crystal & symmetry & method & formation energy [eV per atom] \\
\hline
ScMgIr & I4mm & r2SCAN meta-GGA & -0.63 \\
Li3FeIrO5 & P-1 & r2SCAN+U & -1.73 \\
Li2NpMo2O10 & P-1 & r2SCAN+U & -2.34 \\
Rh2PdPt & P4mm & r2SCAN meta-GGA & 0.00 \\
La2CuInS5 & Cmc21 & r2SCAN meta-GGA & -1.66 \\
Pt2MnAl & P4/mmm & r2SCAN meta-GGA & -0.92 \\
LiBiBO3 & P-1 & r2SCAN meta-GGA & -1.98 \\
CaRuGa & P4/nmm & r2SCAN meta-GGA & -0.39 \\
K2CaThTe4 & P2/m & r2SCAN+rVV10 & -1.58 \\
Fe8Ni & I4/mmm & r2SCAN meta-GGA & -0.04 \\
HfTiCBr2 & P3m1 & r2SCAN+rVV10 & -1.33 \\
Cs4B9S9 & P-1 & r2SCAN meta-GGA & -0.91 \\